First-principles data

1. trigonal HfSSe [P3m1], atomically thin sheet, 2 ML: DFT (PBE) (remark: doubtful) ionization potential 5.80 eV
2. rhombohedral BiSbTe3 [R3m], atomically thin sheet, 1-layer-thick film: DFT-LDA ionization potential 5.27 eV
3. cubic lithium aluminium hydride (LiAlH4) [P-43m], (110) surface, 5.7 Å thick film: r2SCAN meta-GGA ionization potential 7.44 eV
4. YAlO3 [R-3c], (11-20) surface, 5.3 Å film: r2SCAN meta-GGA ionization potential 6.56 eV
5. (010)-oriented monoclinic CuGaSeTe surface [Cc], 12.5 Å thick film: DFT (PBE) ionization potential 4.93 eV
6. (100)-oriented zircon thorium germanate surface, 10.9 Å thick film: r²SCAN+D3(BJ) ionization potential 7.29 eV
7. Mo2TeS3, atomically thin sheet: HSE06@PBE ionization potential 5.47 eV
8. Pb3C2Ge [P3m1], (11-20) surface, 6.0 Å film: DFT-LDA ionization potential 4.00 eV
9. orthorhombic Sn2S3Se [Pmn2_1], atomically thin sheet, 1-layer-thick film: DFT-LDA (remark: doubtful) ionization potential 6.38 eV
10. CdZnO2 [R3m], (11-20) surface, 6.7 Å film: DFT (PBEsol) ionization potential 5.79 eV
11. (110)-oriented zircon-type scandium phosphate surface [I4_1/amd], 7.0 Å thick film: DFT (PBE) ionization potential 7.79 eV
12. orthorhombic lithium thiogallate (LiGaS2) [Pmn2_1], (100) surface, 9.5 Å thick film: HSE06@PBE ionization potential 6.85 eV